Calculated properties

CCSD(T)//ωB97X-D3(BJ) predicts that the gas-phase dissociation GaMe2(NMe3) → GaMe(NMe3) + CH3 (remark: not checked against measurements) has a bond cleavage energy at 0 K of 1.71 eV. HSE06 hybrid DFT gives migration of the Cr interstitial in bixbyite In$_2$O$_3$ (path: the lowest for long-range travel, charge +3) (remark: depends on the cell's size; a rival form or path lies close; the supercell may bias an open shell's anisotropy; not checked against measurements) a rate of change of the diffusion barrier with equibiaxial tensile strain in the (001) plane, lowest value over orientations of -263 meV/%, a maximum ∂E$_m$/∂ε$_{biax}$ over orientations, (001) plane, tensile strain positive of 93 meV/%, a lowest (signed) strain coefficient of the migration energy among orientations, under uniaxial tension along [110] of -136 meV/% and an upper limit over orientations of the slope of hopping barrier versus tensile strain, uniaxial loading along [110] of 153 meV/%. r2SCAN-D4/SMD//B3LYP-D4 predicts that Si-Si scission by HF$_2$⁻(aq) (Si model cluster: Si(OH)$_3$-SiH$_2$F) (3 further explicit waters, etchant at 1 mol/L, associative path) (remark: this method missed its lab check) has a Gibbs free energy of the reactant complex relative to the separated reactants at 25 °C of 1.2 kJ mol⁻¹, a relative Gibbs energy of TS1 (Si-F formation, 25 °C, separated reactants taken as zero) of 35.5 kJ mol⁻¹, a Gibbs energy change from the separated reactants to the first intermediate (adduct) at 25 °C of 13.0 kJ mol⁻¹, a free energy of the Si–Si cleavage transition state TS2 at 25 °C relative to the reactants at infinite separation of 53.9 kJ mol⁻¹, a ΔG of the second intermediate vs. separated reactants (bond broken, new group bound to the center, 25 °C) of 19.3 kJ mol⁻¹ and a TS3 free energy referenced to the free reactants (H transfer, 25 °C) of 14.1 kJ mol⁻¹. r2SCAN meta-GGA gives Ca on Ga's site next to P on N's site in wurtzite GaN [P63mc] (net spin 0 μB at charge +3 and 1 μB at charge +2, in a metastable form at charge +2) (remark: it has rearranged away from the named sites; one charge is never the lowest (negative U); the same atoms are lower as another defect) an offset ΔQ of the potential energy curve minima for charge states +3 and +2 of 8.64 amu^½ Å and a largest atomic displacement between the +3 and +2 charge states of 0.78 angstrom. r2SCAN ΔSCF on r2SCAN+rVV10 geometries gives a surface Ni atom (bonded to H and 9 Ni; level with the adsorbate-free surface's top heavy atom; one of 2 alike) beside the adsorbed product of the step SiH4 → SiH3* + H* on pristine nickel (111) substrate (coverage 1.20 per nm²) (remark: its lab check passed, but had no case like this; the product may have lower forms; about the mean of a spin-split line) a Ni 2p3/2 binding energy shift relative to the substrate peak of -0.22 eV, an initial-state term of ΔE$_B$(Ni 2p3/2) relative to the substrate line of -0.36 eV and a final-state contribution to the Ni 2p3/2 core-level shift relative to the substrate peak of 0.14 eV. r2SCAN meta-GGA predicts that a Ge dangling bond (backed by three Si) near the interface of SiO2 on relaxed Si0.75Ge0.25(001) (0.5 Å into the Si0.75Ge0.25 from interface 2, total charge +1, reaction: Ge-H → bare Ge + H in a nearby bond) (remark: one path at one site in one model; the products have a lower arrangement; only H's modes are counted; the same calculation in HSE06 missed its lab check) has a ZPE correction to the forward barrier (H) of -0.055 eV, a ZPE correction to E$_a$,fwd with D in place of H of -0.039 eV, a zero-point contribution to the barrier of the back reaction with hydrogen of -0.070 eV, a ZPE correction to the reverse activation energy (D) of -0.050 eV, a zero-point vibrational energy (ZPVE) correction to the energy of reaction, with H of 0.016 eV and a change in reaction energy due to zero-point energy, deuterated of 0.011 eV. HSE06 on r2SCAN geometries gives a Zn atom (bonded to 5 O; to 4 O without the defect; 2.56 Å from the defect) at interstitial H (charge -1; as a hydroxyl; nearest metals Ga at 2.3 Å, Zn at 2.6 Å, Ga at 2.6 Å, In at 2.8 Å and In at 2.8 Å) in a-InGaZnO (In:Ga:Zn = 2:1:3) (remark: such values missed their lab check; a learned potential made the glass; metals trap two of the electrons, and in HSE06 such forms are almost never as stable as charge +1; includes a lasting rearrangement of the glass) a ⁶⁷Zn NQCC (C_Q) of 15.8 MHz. r2SCAN meta-GGA predicts that a Zn-for-C substitution (Zn$_\text{C}$) in WC [P$\bar{6}$m2] has a q$_{Bader}$(Zn) of -0.35 e, a μ(Zn) of 0 μB, a trace of the relaxation volume tensor of 10.3 Å³, a minimum Zn-W distance of 2.33 angstrom and a minimum Zn-C distance of 2.84 angstrom.